Calculated properties

## V3Sb(100) [Pm-3n] on top of Cu(100) [Fm-3m]
r²SCAN+rVV10 results
work of separation per unit area: 3.09 J m-2
minimum distance across the interface d_min: 2.32 angstrom
Φ(V3Sb) − Φ(Cu): -0.907 eV

## MgTa2Ni9 in No. 123
r2SCAN results
Wad on MgO(001) (r2SCAN): 0.56 J m-2

## P63/mmc Ti2GaN(0001) on Im-3m W(111)
r²SCAN+rVV10 results
work of separation per unit area: 4.60 J m-2
minimum distance across the interface d_min: 2.48 angstrom
Φ(Ti2GaN) − Φ(W): 0.596 eV

## CuAlS2(101) [I-42d] on top of Pb2ZrTiO6(100) [I4mm] [perovskite (110)]
r²SCAN+rVV10 results
minimum distance across the interface d_min: 1.74 angstrom

## ScPtSb(110) [F-43m] on top of Si(110) [Fd-3m]
r²SCAN+rVV10 results
work of separation per unit area: 2.13 J m-2
minimum distance across the interface d_min: 2.38 angstrom
interface dipole Δ: -0.880 eV

## GeO2(110) [P42/mnm] on top of LaN(100) [Fm-3m], lattice match 2
r²SCAN+rVV10 results
work of separation per unit area: 1.42 J m-2
minimum distance across the interface d_min: 1.79 angstrom
interface dipole Δ: 2.98 eV

## Ru3Hf gate on Al2O3
r2SCAN results
remark: a learned potential made the glass; this method failed a lab check: effective work function on HfO₂
effective work function: 4.37 eV

## monolayer CH stacked on monolayer InSe
r²SCAN+rVV10 results
interlayer binding energy: 12.1 meV Å⁻²
interlayer distance: 2.81 angstrom
interface dipole Δ: -0.0722 eV